Relaxed structures from a DFT study of an adlayer of MoO2 on Mo(111)

They can include metastable forms and reference structures, such as a clean host or a free molecule. Learned potentials proposed many of the starting structures, and made any amorphous part.

A slab (Mo96O24), relaxed in rev-vdW-DF2 with the first 42 atoms held:
120
Lattice="11.7814 0 0 -5.8907 10.203 0 0 0 27.5" pbc="T T F"
Mo 9.257 0.486 6
Mo 1.683 1.943 6
Mo 5.891 3.401 6
Mo -1.683 4.859 6
Mo 2.525 6.316 6
Mo 6.732 7.774 6
Mo -0.841 9.231 6
Mo 6.732 0.972 6.909
Mo -0.841 2.429 6.909
Mo 3.366 3.887 6.909
Mo 7.574 5.344 6.909
Mo 0 6.802 6.909
Mo 4.208 8.26 6.909
Mo -3.366 9.717 6.909
Mo 0 0 7.818
Mo 4.208 1.458 7.818
Mo 8.415 2.915 7.818
Mo 0.842 4.373 7.818
Mo 5.049 5.83 7.818
Mo -2.525 7.288 7.818
Mo 1.683 8.745 7.818
Mo 9.257 0.486 8.727
Mo 1.683 1.943 8.727
Mo 5.891 3.401 8.727
Mo -1.683 4.859 8.727
Mo 2.525 6.316 8.727
Mo 6.732 7.774 8.727
Mo -0.841 9.231 8.727
Mo 6.732 0.972 9.636
Mo -0.841 2.429 9.636
Mo 3.366 3.887 9.636
Mo 7.574 5.344 9.636
Mo 0 6.802 9.636
Mo 4.208 8.26 9.636
Mo -3.366 9.717 9.636
Mo 0 0 10.545
Mo 4.208 1.458 10.545
Mo 8.415 2.915 10.545
Mo 0.842 4.373 10.545
Mo 5.049 5.83 10.545
Mo -2.525 7.288 10.545
Mo 1.683 8.745 10.545
Mo 5.899 3.415 11.449
Mo 9.241 0.478 11.451
Mo 1.679 1.96 11.454
Mo -1.683 4.859 11.469
Mo 2.504 6.316 11.476
Mo 6.734 7.776 11.456
Mo -0.853 9.218 11.463
Mo -3.379 9.713 12.342
Mo 6.73 0.965 12.368
Mo -0.825 2.424 12.364
Mo 3.361 3.889 12.371
Mo 7.595 5.354 12.376
Mo -0.022 6.782 12.414
Mo 4.205 8.244 12.36
Mo 11.759 0.004 13.245
Mo 4.213 1.48 13.234
Mo 5.044 5.842 13.245
Mo 8.423 2.904 13.284
Mo 0.834 4.399 13.331
Mo -2.526 7.272 13.335
Mo 1.635 8.723 13.276
Mo 5.93 3.419 14.123
Mo 9.261 0.463 14.168
Mo 1.716 1.941 14.183
Mo -1.683 4.844 14.223
Mo 6.736 7.779 14.18
Mo -0.91 9.221 14.169
Mo 2.518 6.273 14.253
Mo 4.169 8.316 15.04
Mo -3.453 9.719 15.029
Mo -0.826 2.423 15.09
Mo 6.77 0.994 15.168
Mo 3.344 3.936 15.173
Mo 7.594 5.35 15.17
Mo -0.057 6.746 15.396
Mo 4.301 1.512 15.846
Mo 1.575 8.745 15.813
Mo 5.185 5.848 15.856
Mo 11.714 0.016 16.009
Mo 8.54 2.816 15.994
Mo 0.799 4.187 16.091
Mo -2.73 7.36 16.193
O 3.077 0.218 16.819
Mo 5.896 3.511 16.849
Mo -1.026 9.285 16.867
O 7.21 0.17 17.023
Mo 1.893 1.902 16.958
O 4.062 4.526 17.031
Mo -1.812 4.938 16.976
Mo 6.336 7.975 17.041
O 3.159 8.317 16.977
O 7.848 4.399 17.09
O -0.029 5.625 17.15
Mo 9.237 0.206 17.239
O 0.297 7.956 17.152
Mo 2.969 6.355 17.328
O 4.908 6.734 17.657
O -3.668 8.421 17.721
O 0.497 0.69 17.861
Mo -0.946 2.375 17.863
O 0.881 3.289 17.918
O 8.76 2.027 17.985
O -2.384 6.539 18.037
Mo 4.736 1.781 18.472
O -0.863 10.183 18.639
O 3.04 2.171 18.773
O 6.244 3.041 18.817
O -1.796 3.972 18.771
O 2.178 5.992 18.771
O 3.379 9.693 19.141
Mo 5.167 9.991 19.187
Mo -3.767 7.236 19.34
O 6.227 8.341 19.274
Mo 8.1 3.577 19.396
O 7.718 5.402 19.708
O -0.698 1.441 19.876
O -3.016 7.932 20.669
O 8.31 2.925 20.914

A slab (Mo96O24), relaxed in rev-vdW-DF2 with the first 42 atoms held:
120
Lattice="11.7814 0 0 -5.8907 10.203 0 0 0 27.5" pbc="T T F"
Mo 9.257 0.486 6
Mo 1.683 1.943 6
Mo 5.891 3.401 6
Mo -1.683 4.859 6
Mo 2.525 6.316 6
Mo 6.732 7.774 6
Mo -0.841 9.231 6
Mo 6.732 0.972 6.909
Mo -0.841 2.429 6.909
Mo 3.366 3.887 6.909
Mo 7.574 5.344 6.909
Mo 0 6.802 6.909
Mo 4.208 8.26 6.909
Mo -3.366 9.717 6.909
Mo 0 0 7.818
Mo 4.208 1.458 7.818
Mo 8.415 2.915 7.818
Mo 0.842 4.373 7.818
Mo 5.049 5.83 7.818
Mo -2.525 7.288 7.818
Mo 1.683 8.745 7.818
Mo 9.257 0.486 8.727
Mo 1.683 1.943 8.727
Mo 5.891 3.401 8.727
Mo -1.683 4.859 8.727
Mo 2.525 6.316 8.727
Mo 6.732 7.774 8.727
Mo -0.841 9.231 8.727
Mo 6.732 0.972 9.636
Mo -0.841 2.429 9.636
Mo 3.366 3.887 9.636
Mo 7.574 5.344 9.636
Mo 0 6.802 9.636
Mo 4.208 8.26 9.636
Mo -3.366 9.717 9.636
Mo 0 0 10.545
Mo 4.208 1.458 10.545
Mo 8.415 2.915 10.545
Mo 0.842 4.373 10.545
Mo 5.049 5.83 10.545
Mo -2.525 7.288 10.545
Mo 1.683 8.745 10.545
Mo 5.898 3.417 11.44
Mo 9.253 0.483 11.452
Mo 1.675 1.948 11.453
Mo -1.688 4.869 11.458
Mo 2.503 6.313 11.485
Mo 6.727 7.77 11.473
Mo -0.846 9.224 11.453
Mo 3.355 3.899 12.328
Mo 6.743 0.959 12.378
Mo -0.837 2.418 12.357
Mo 7.582 5.359 12.392
Mo -0.026 6.79 12.411
Mo 4.191 8.24 12.38
Mo -3.375 9.694 12.354
Mo 4.205 1.48 13.225
Mo 0.004 0.009 13.27
Mo 8.432 2.933 13.276
Mo 0.798 4.399 13.294
Mo 5.035 5.812 13.29
Mo -2.531 7.276 13.327
Mo 1.648 8.723 13.268
Mo 5.942 3.41 14.118
Mo 9.272 0.462 14.178
Mo 1.701 1.904 14.158
Mo -1.715 4.831 14.211
Mo 6.708 7.758 14.212
Mo -0.889 9.253 14.156
Mo 2.465 6.269 14.292
Mo 3.267 3.909 14.952
Mo 4.216 8.295 14.979
Mo 6.759 0.996 15.095
Mo -0.824 2.432 15.082
Mo -3.402 9.751 15.062
Mo 7.491 5.373 15.232
Mo -0.098 6.761 15.328
Mo 4.399 1.627 15.943
Mo 1.592 8.838 15.897
Mo 8.518 2.801 16.038
Mo 5.017 5.701 15.989
Mo 0.779 4.112 16.057
Mo -2.671 7.308 16.08
Mo 5.839 10.179 16.086
O 2.969 7.204 16.258
O 3.203 0.256 16.835
Mo -0.938 9.327 16.804
Mo 9.34 0.428 16.871
O 3.893 3.502 16.855
Mo -1.735 4.916 16.929
Mo 6.057 3.516 16.956
Mo 6.403 7.842 17.044
O 0.305 7.883 17.048
O 7.942 4.438 17.146
O 0.073 5.617 17.05
Mo 2.203 2.05 17.171
O -3.555 8.392 17.568
O 0.792 0.806 17.79
O 4.9 6.702 17.772
O 2.352 9.243 17.778
Mo -0.833 2.405 17.899
O 1.014 3.395 17.959
O -2.211 6.568 17.952
O 8.838 2.087 18.061
Mo 3.221 7.569 18.329
Mo 5.112 1.626 18.629
O -0.394 10.061 18.62
O -1.65 4.02 18.779
O 3.388 1.999 18.91
O 6.416 3.121 18.932
Mo 5.333 9.919 18.961
O 2.242 6.498 19.17
O 6.517 8.21 19.16
Mo -3.529 7.286 19.276
Mo 8.284 3.625 19.465
O 4.022 8.726 19.59
O -0.732 1.34 19.717
O 7.956 5.484 19.757
O -2.71 8.081 20.513
O 8.513 2.977 20.983

A slab (Mo96O24), relaxed in rev-vdW-DF2 with the first 42 atoms held:
120
Lattice="11.7814 0 0 -5.8907 10.203 0 0 0 27.5" pbc="T T F"
Mo 9.257 0.486 6
Mo 1.683 1.943 6
Mo 5.891 3.401 6
Mo -1.683 4.859 6
Mo 2.525 6.316 6
Mo 6.732 7.774 6
Mo -0.841 9.231 6
Mo 6.732 0.972 6.909
Mo -0.841 2.429 6.909
Mo 3.366 3.887 6.909
Mo 7.574 5.344 6.909
Mo 0 6.802 6.909
Mo 4.208 8.26 6.909
Mo -3.366 9.717 6.909
Mo 0 0 7.818
Mo 4.208 1.458 7.818
Mo 8.415 2.915 7.818
Mo 0.842 4.373 7.818
Mo 5.049 5.83 7.818
Mo -2.525 7.288 7.818
Mo 1.683 8.745 7.818
Mo 9.257 0.486 8.727
Mo 1.683 1.943 8.727
Mo 5.891 3.401 8.727
Mo -1.683 4.859 8.727
Mo 2.525 6.316 8.727
Mo 6.732 7.774 8.727
Mo -0.841 9.231 8.727
Mo 6.732 0.972 9.636
Mo -0.841 2.429 9.636
Mo 3.366 3.887 9.636
Mo 7.574 5.344 9.636
Mo 0 6.802 9.636
Mo 4.208 8.26 9.636
Mo -3.366 9.717 9.636
Mo 0 0 10.545
Mo 4.208 1.458 10.545
Mo 8.415 2.915 10.545
Mo 0.842 4.373 10.545
Mo 5.049 5.83 10.545
Mo -2.525 7.288 10.545
Mo 1.683 8.745 10.545
Mo 5.902 3.4 11.441
Mo 9.256 0.49 11.452
Mo 1.677 1.945 11.461
Mo -1.683 4.861 11.462
Mo 2.5 6.321 11.472
Mo 6.742 7.781 11.46
Mo -0.846 9.225 11.457
Mo 3.349 3.893 12.329
Mo 6.74 0.96 12.395
Mo -0.835 2.424 12.368
Mo 7.581 5.356 12.374
Mo -0.041 6.79 12.407
Mo 4.193 8.269 12.362
Mo -3.369 9.705 12.356
Mo 4.212 1.481 13.249
Mo 5.026 5.829 13.184
Mo -0.008 0.012 13.289
Mo 8.422 2.917 13.296
Mo 0.8 4.389 13.309
Mo -2.529 7.278 13.319
Mo 1.659 8.728 13.278
Mo 9.279 0.477 14.181
Mo 1.714 1.928 14.183
Mo 5.911 3.425 14.154
Mo -1.718 4.843 14.225
Mo 2.444 6.306 14.219
Mo 6.711 7.786 14.187
Mo -0.874 9.228 14.175
Mo 3.296 3.947 15.006
Mo 4.205 8.278 15.046
Mo 6.773 0.949 15.111
Mo -0.839 2.413 15.118
Mo -3.393 9.754 15.065
Mo 7.507 5.379 15.159
Mo -0.023 6.771 15.351
Mo 4.866 5.876 15.741
Mo 4.373 1.596 15.937
Mo 1.7 8.807 15.951
Mo 11.761 0.029 16.064
Mo 8.431 2.82 16.053
Mo 0.744 4.123 16.075
Mo -2.716 7.334 16.05
Mo -0.947 9.28 16.794
O 3.216 0.197 16.86
Mo 9.356 0.423 16.895
O 3.743 3.379 16.904
Mo -1.797 4.965 16.93
Mo 5.876 3.715 16.987
O 7.847 4.477 17.107
O 0.017 5.612 17.085
Mo 6.169 7.602 17.076
O 0.352 7.88 17.063
Mo 2.148 1.957 17.198
O -3.79 8.365 17.454
O 5.464 5.765 17.612
O 0.822 0.652 17.816
O 2.133 9.448 17.841
Mo -0.907 2.454 17.902
O 0.968 3.328 17.957
O -2.271 6.635 17.954
O 8.756 2.108 18.056
Mo 5.12 1.634 18.563
O -0.402 10.072 18.588
O -1.741 4.05 18.771
O 3.381 1.904 18.906
O 2.866 6.764 18.879
O 6.324 3.146 18.969
Mo 5.287 9.892 18.951
O 6.256 8.109 19.08
Mo -3.667 7.31 19.201
Mo 2.56 8.366 19.386
Mo 8.189 3.664 19.452
O -0.763 1.378 19.623
O 7.886 5.505 19.738
O 4.073 9.09 20.217
O -2.955 8.197 20.438
O 1.271 8.356 20.494
O 8.451 3.011 20.963

A slab (Mo96O24), relaxed in rev-vdW-DF2 with the first 42 atoms held:
120
Lattice="11.7814 0 0 -5.8907 10.203 0 0 0 27.5" pbc="T T F"
Mo 9.257 0.486 6
Mo 1.683 1.943 6
Mo 5.891 3.401 6
Mo -1.683 4.859 6
Mo 2.525 6.316 6
Mo 6.732 7.774 6
Mo -0.841 9.231 6
Mo 6.732 0.972 6.909
Mo -0.841 2.429 6.909
Mo 3.366 3.887 6.909
Mo 7.574 5.344 6.909
Mo 0 6.802 6.909
Mo 4.208 8.26 6.909
Mo -3.366 9.717 6.909
Mo 0 0 7.818
Mo 4.208 1.458 7.818
Mo 8.415 2.915 7.818
Mo 0.842 4.373 7.818
Mo 5.049 5.83 7.818
Mo -2.525 7.288 7.818
Mo 1.683 8.745 7.818
Mo 9.257 0.486 8.727
Mo 1.683 1.943 8.727
Mo 5.891 3.401 8.727
Mo -1.683 4.859 8.727
Mo 2.525 6.316 8.727
Mo 6.732 7.774 8.727
Mo -0.841 9.231 8.727
Mo 6.732 0.972 9.636
Mo -0.841 2.429 9.636
Mo 3.366 3.887 9.636
Mo 7.574 5.344 9.636
Mo 0 6.802 9.636
Mo 4.208 8.26 9.636
Mo -3.366 9.717 9.636
Mo 0 0 10.545
Mo 4.208 1.458 10.545
Mo 8.415 2.915 10.545
Mo 0.842 4.373 10.545
Mo 5.049 5.83 10.545
Mo -2.525 7.288 10.545
Mo 1.683 8.745 10.545
Mo 5.881 3.397 11.427
Mo 9.267 0.485 11.462
Mo 1.675 1.938 11.482
Mo -1.676 4.863 11.452
Mo 2.515 6.318 11.46
Mo 6.734 7.78 11.452
Mo -0.834 9.222 11.456
Mo 6.738 0.961 12.341
Mo -0.813 2.429 12.383
Mo 3.338 3.868 12.384
Mo 7.586 5.353 12.374
Mo 0.001 6.792 12.403
Mo 4.206 8.263 12.37
Mo -3.366 9.693 12.369
Mo 4.19 1.428 13.238
Mo 8.413 2.938 13.219
Mo 5.046 5.812 13.226
Mo -0.002 0.003 13.332
Mo 0.821 4.39 13.318
Mo -2.496 7.286 13.283
Mo 1.683 8.725 13.286
Mo 5.858 3.408 14.127
Mo 9.285 0.515 14.197
Mo -1.663 4.849 14.204
Mo 2.522 6.305 14.18
Mo 6.702 7.751 14.169
Mo -0.778 9.183 14.266
Mo 1.669 1.928 14.357
Mo 6.75 0.996 14.926
Mo -3.447 9.621 15.007
Mo -0.89 2.457 15.113
Mo 3.39 3.897 15.067
Mo 7.584 5.383 15.103
Mo 4.255 8.207 15.07
Mo 0.026 6.832 15.346
Mo 4.226 1.405 15.885
Mo 8.244 2.996 15.903
Mo 5.071 5.772 15.907
Mo 1.876 8.832 15.929
Mo 0.983 4.376 16.015
Mo -2.656 7.207 16.029
Mo 5.699 9.966 16.174
O 0.808 2.339 16.362
Mo 5.777 3.207 16.798
O -2.464 9.935 16.826
Mo 2.569 6.272 16.938
O 9.993 2.592 16.951
Mo -1.781 4.615 16.951
Mo 6.704 7.781 16.987
Mo 8.873 0.771 17.144
O -1.103 6.485 17.08
O 0.947 7.513 17.069
Mo -0.313 9.641 17.133
Mo 1.957 1.013 17.38
O 10.509 0.244 17.74
O 5.182 1.332 17.784
O 1.613 9.81 17.773
O 7.638 2.449 17.858
O -3.246 7.49 17.95
O -4.812 9.657 17.884
O 1.41 4.92 18
Mo 5.161 5.778 18.451
O 4.8 3.744 18.655
O 3.43 6.246 18.73
O 2.003 2.31 18.81
O 5.979 7.361 18.792
O -1.026 8.952 18.886
O -2.202 5.276 18.985
Mo 3.833 2.149 19.051
Mo 8.177 3.918 19.057
Mo -0.139 4.838 19.062
Mo -1.927 7.463 19.362
O 6.773 4.953 19.47
O -0.354 6.5 19.933
O -0.131 3.505 20.083
O 8.701 2.977 20.36
O 4.091 1.333 20.503
O -2.819 7.794 20.746

A slab (Mo97O26), relaxed in rev-vdW-DF2 with the first 42 atoms held:
123
Lattice="11.7814 0 0 -5.8907 10.203 0 0 0 27.5" pbc="T T F"
Mo 9.257 0.486 6
Mo 1.683 1.943 6
Mo 5.891 3.401 6
Mo -1.683 4.859 6
Mo 2.525 6.316 6
Mo 6.732 7.774 6
Mo -0.841 9.231 6
Mo 6.732 0.972 6.909
Mo -0.841 2.429 6.909
Mo 3.366 3.887 6.909
Mo 7.574 5.344 6.909
Mo 0 6.802 6.909
Mo 4.208 8.26 6.909
Mo -3.366 9.717 6.909
Mo 0 0 7.818
Mo 4.208 1.458 7.818
Mo 8.415 2.915 7.818
Mo 0.842 4.373 7.818
Mo 5.049 5.83 7.818
Mo -2.525 7.288 7.818
Mo 1.683 8.745 7.818
Mo 9.257 0.486 8.727
Mo 1.683 1.943 8.727
Mo 5.891 3.401 8.727
Mo -1.683 4.859 8.727
Mo 2.525 6.316 8.727
Mo 6.732 7.774 8.727
Mo -0.841 9.231 8.727
Mo 6.732 0.972 9.636
Mo -0.841 2.429 9.636
Mo 3.366 3.887 9.636
Mo 7.574 5.344 9.636
Mo 0 6.802 9.636
Mo 4.208 8.26 9.636
Mo -3.366 9.717 9.636
Mo 0 0 10.545
Mo 4.208 1.458 10.545
Mo 8.415 2.915 10.545
Mo 0.842 4.373 10.545
Mo 5.049 5.83 10.545
Mo -2.525 7.288 10.545
Mo 1.683 8.745 10.545
Mo 5.898 3.41 11.448
Mo 9.251 0.484 11.455
Mo 1.678 1.962 11.479
Mo -1.671 4.857 11.462
Mo 2.509 6.307 11.463
Mo 6.736 7.792 11.46
Mo -0.854 9.231 11.46
Mo 4.208 8.258 12.345
Mo 6.723 0.962 12.379
Mo -0.825 2.422 12.376
Mo 3.359 3.891 12.391
Mo 7.596 5.357 12.363
Mo -0.013 6.779 12.382
Mo -3.382 9.726 12.355
Mo 5.056 5.84 13.218
Mo 11.763 0.012 13.283
Mo 4.2 1.484 13.267
Mo 8.436 2.918 13.259
Mo -2.529 7.299 13.302
Mo 1.651 8.724 13.256
Mo 0.842 4.363 13.359
Mo 5.926 3.421 14.119
Mo 9.241 0.461 14.169
Mo -1.693 4.836 14.216
Mo 2.541 6.31 14.176
Mo 6.751 7.796 14.174
Mo -0.89 9.2 14.155
Mo 1.707 1.955 14.254
Mo 4.186 8.335 15.032
Mo 6.761 0.962 15.108
Mo -0.892 2.374 15.126
Mo 7.666 5.378 15.148
Mo -3.437 9.777 15.055
Mo 3.362 4.009 15.213
Mo -0.094 6.738 15.164
Mo 5.213 5.856 15.809
Mo 4.383 1.487 15.887
Mo 1.543 8.698 15.884
Mo 8.451 2.824 15.994
Mo 11.729 0.015 16.082
Mo -2.602 7.415 16.113
Mo 0.687 4.175 16.152
O 3.22 0.152 16.849
Mo 6.031 3.549 16.878
Mo -1.768 5.009 16.938
O 3.27 8.547 16.947
Mo -0.861 9.279 16.922
O 2.433 4.75 16.963
O 0.017 5.829 17.038
Mo 3.028 6.495 16.978
Mo 6.336 7.922 17.021
Mo 9.145 0.39 17.119
O 4.033 3.1 17.119
O 7.895 4.481 17.084
Mo 2.058 1.874 17.239
O -3.646 8.389 17.591
O 4.899 6.641 17.652
O 0.656 8.357 17.713
O 0.696 0.658 17.863
Mo -0.935 2.417 17.878
O 8.784 2.209 17.969
O 0.851 3.245 18.028
O -2.237 6.644 18.006
O 7.945 0.026 18.604
Mo 4.829 1.847 18.595
O 5.154 0.098 18.705
O -1.717 4.074 18.752
O 2.382 6.813 18.835
O 6.314 3.183 18.896
O 3.045 1.934 19.02
O 6.34 8.243 19.145
Mo 5.128 9.874 19.051
Mo -3.646 7.324 19.288
Mo 8.196 3.675 19.432
Mo 1.915 8.517 19.355
O 10.934 1.349 19.707
O 7.86 5.514 19.736
O 3.761 8.979 19.895
O -2.898 8.114 20.568
O 0.947 8.534 20.731
O 8.439 3.004 20.936

A slab (Mo97O26), relaxed in rev-vdW-DF2 with the first 42 atoms held:
123
Lattice="11.7814 0 0 -5.8907 10.203 0 0 0 27.5" pbc="T T F"
Mo 9.257 0.486 6
Mo 1.683 1.943 6
Mo 5.891 3.401 6
Mo -1.683 4.859 6
Mo 2.525 6.316 6
Mo 6.732 7.774 6
Mo -0.841 9.231 6
Mo 6.732 0.972 6.909
Mo -0.841 2.429 6.909
Mo 3.366 3.887 6.909
Mo 7.574 5.344 6.909
Mo 0 6.802 6.909
Mo 4.208 8.26 6.909
Mo -3.366 9.717 6.909
Mo 0 0 7.818
Mo 4.208 1.458 7.818
Mo 8.415 2.915 7.818
Mo 0.842 4.373 7.818
Mo 5.049 5.83 7.818
Mo -2.525 7.288 7.818
Mo 1.683 8.745 7.818
Mo 9.257 0.486 8.727
Mo 1.683 1.943 8.727
Mo 5.891 3.401 8.727
Mo -1.683 4.859 8.727
Mo 2.525 6.316 8.727
Mo 6.732 7.774 8.727
Mo -0.841 9.231 8.727
Mo 6.732 0.972 9.636
Mo -0.841 2.429 9.636
Mo 3.366 3.887 9.636
Mo 7.574 5.344 9.636
Mo 0 6.802 9.636
Mo 4.208 8.26 9.636
Mo -3.366 9.717 9.636
Mo 0 0 10.545
Mo 4.208 1.458 10.545
Mo 8.415 2.915 10.545
Mo 0.842 4.373 10.545
Mo 5.049 5.83 10.545
Mo -2.525 7.288 10.545
Mo 1.683 8.745 10.545
Mo 5.901 3.407 11.441
Mo 9.246 0.477 11.463
Mo 1.671 1.964 11.461
Mo -1.673 4.854 11.459
Mo 2.511 6.304 11.473
Mo 6.73 7.788 11.455
Mo -0.856 9.227 11.457
Mo -3.391 9.726 12.346
Mo 6.736 0.941 12.382
Mo -0.825 2.417 12.387
Mo 3.36 3.892 12.37
Mo 7.601 5.361 12.361
Mo -0.003 6.784 12.384
Mo 4.196 8.255 12.364
Mo 4.199 1.478 13.233
Mo 5.054 5.848 13.227
Mo 11.751 0 13.284
Mo 8.433 2.906 13.255
Mo -2.538 7.3 13.304
Mo 1.642 8.695 13.278
Mo 0.855 4.389 13.358
Mo 5.955 3.403 14.088
Mo 9.246 0.441 14.202
Mo 1.688 1.966 14.227
Mo -1.679 4.83 14.204
Mo 6.736 7.804 14.173
Mo -0.914 9.217 14.164
Mo 2.552 6.283 14.289
Mo -3.438 9.746 15.033
Mo 6.76 0.929 15.113
Mo -0.84 2.422 15.111
Mo 3.413 3.894 15.138
Mo 7.643 5.368 15.132
Mo 4.151 8.323 15.086
Mo -0.125 6.767 15.159
Mo 4.343 1.505 15.846
Mo 5.216 5.861 15.819
Mo 1.471 8.675 15.942
Mo 8.5 2.785 15.964
Mo 11.705 0.033 16.122
Mo -2.656 7.405 16.149
Mo 0.942 4.355 16.159
O 3.125 0.23 16.812
Mo 5.959 3.49 16.819
Mo 1.862 1.881 16.921
Mo -1.804 4.961 16.903
O 7.868 4.431 17.036
O 4.181 4.493 16.96
O -0.118 5.866 16.974
Mo 6.389 7.969 17.03
O 3.19 8.432 16.973
Mo -0.921 9.33 16.971
Mo 9.135 0.334 17.124
Mo 3.074 6.33 17.228
O 5.023 6.693 17.661
O -3.604 8.442 17.676
O 1.942 5.067 17.757
O 0.59 8.352 17.785
O 8.773 2.175 17.927
O 0.682 3.173 17.868
O 0.598 0.65 17.977
O -2.344 6.563 17.997
Mo -0.973 2.252 18.064
Mo 4.72 1.881 18.491
O 7.877 0.064 18.594
O 4.982 0.089 18.716
O 3.032 2.332 18.714
O -1.758 4.019 18.748
O 6.282 3.114 18.796
O 2.526 6.984 19.069
O 6.314 8.286 19.181
Mo 5.1 9.855 19.163
Mo -3.68 7.291 19.315
Mo 8.134 3.649 19.384
Mo 1.822 8.613 19.425
O 7.774 5.47 19.708
O 10.902 1.388 19.838
O 3.69 9.13 20.027
O -2.904 7.998 20.625
O 0.852 8.656 20.803
O 8.339 2.972 20.892

A slab (Mo98O28), relaxed in rev-vdW-DF2 with the first 42 atoms held:
126
Lattice="11.7814 0 0 -5.8907 10.203 0 0 0 27.5" pbc="T T F"
Mo 9.257 0.486 6
Mo 1.683 1.943 6
Mo 5.891 3.401 6
Mo -1.683 4.859 6
Mo 2.525 6.316 6
Mo 6.732 7.774 6
Mo -0.841 9.231 6
Mo 6.732 0.972 6.909
Mo -0.841 2.429 6.909
Mo 3.366 3.887 6.909
Mo 7.574 5.344 6.909
Mo 0 6.802 6.909
Mo 4.208 8.26 6.909
Mo -3.366 9.717 6.909
Mo 0 0 7.818
Mo 4.208 1.458 7.818
Mo 8.415 2.915 7.818
Mo 0.842 4.373 7.818
Mo 5.049 5.83 7.818
Mo -2.525 7.288 7.818
Mo 1.683 8.745 7.818
Mo 9.257 0.486 8.727
Mo 1.683 1.943 8.727
Mo 5.891 3.401 8.727
Mo -1.683 4.859 8.727
Mo 2.525 6.316 8.727
Mo 6.732 7.774 8.727
Mo -0.841 9.231 8.727
Mo 6.732 0.972 9.636
Mo -0.841 2.429 9.636
Mo 3.366 3.887 9.636
Mo 7.574 5.344 9.636
Mo 0 6.802 9.636
Mo 4.208 8.26 9.636
Mo -3.366 9.717 9.636
Mo 0 0 10.545
Mo 4.208 1.458 10.545
Mo 8.415 2.915 10.545
Mo 0.842 4.373 10.545
Mo 5.049 5.83 10.545
Mo -2.525 7.288 10.545
Mo 1.683 8.745 10.545
Mo 9.253 0.499 11.445
Mo 1.689 1.942 11.445
Mo 2.537 6.322 11.445
Mo 5.886 3.408 11.473
Mo -1.692 4.883 11.481
Mo 6.736 7.768 11.475
Mo -0.855 9.231 11.475
Mo -0.843 2.449 12.35
Mo 6.719 0.974 12.36
Mo 3.372 3.878 12.374
Mo 7.572 5.35 12.418
Mo 0.003 6.808 12.384
Mo 4.216 8.243 12.363
Mo -3.38 9.698 12.399
Mo 0.851 4.399 13.243
Mo 1.688 8.75 13.242
Mo 5.885 10.187 13.249
Mo 4.177 1.447 13.287
Mo 8.403 2.961 13.273
Mo 5.062 5.813 13.322
Mo -2.535 7.306 13.329
Mo 9.251 0.487 14.097
Mo 1.642 1.923 14.156
Mo 5.873 3.363 14.24
Mo 2.544 6.295 14.163
Mo -0.857 9.202 14.242
Mo -1.653 4.887 14.253
Mo 6.691 7.735 14.263
Mo 6.731 0.999 14.968
Mo -0.835 2.435 14.962
Mo 0.041 6.876 15.086
Mo 4.191 8.332 15.115
Mo 3.337 3.889 15.16
Mo 7.612 5.392 15.248
Mo -3.442 9.78 15.239
Mo 11.67 0.058 15.903
Mo 4.056 1.377 15.889
Mo 8.515 2.917 15.93
Mo 1.743 8.852 15.924
Mo 0.809 4.266 15.957
Mo 5.032 5.758 15.991
Mo -2.618 7.367 15.959
Mo 2.508 6.492 16.759
Mo 9.182 0.735 16.938
O 3.162 2.858 16.909
Mo 6.058 2.951 16.95
Mo 1.357 1.951 16.984
O 0.52 6.035 16.975
O 4.333 7.428 16.956
Mo -0.513 9.401 17.123
O 7.525 4.305 17.162
Mo 6.463 7.708 17.212
O -3.622 8.776 17.154
Mo -1.369 5.545 17.361
O -1.323 7.633 17.597
O 1.517 9.967 17.631
O 11.21 0.985 17.703
O 5.195 1.183 17.658
O -1.96 3.735 17.713
O 0.842 3.719 17.92
O 5.762 5.94 18.159
Mo 8.271 3.13 18.732
O 2.76 5.484 18.663
O 5.852 8.848 18.754
O 9.012 1.386 18.943
O 2.123 1.531 18.916
O 4.792 3.202 18.896
Mo -3.083 7.776 18.906
O -2.584 6.008 18.985
O -1.92 9.597 18.966
Mo 4.515 5.01 19.155
Mo 0.716 5.178 19.235
Mo 3.843 1.231 19.276
Mo 1.262 8.836 19.289
Mo 4.66 10.087 19.313
O 3.172 8.928 19.485
O 0.824 7.064 19.636
O 7.494 3.769 20.094
O -3.825 8.171 20.365
O 0.563 9.875 20.419
O 0.169 4.423 20.622
O 11.069 0.514 20.79
O 4.668 5.409 20.784
O 4.02 1.453 20.933
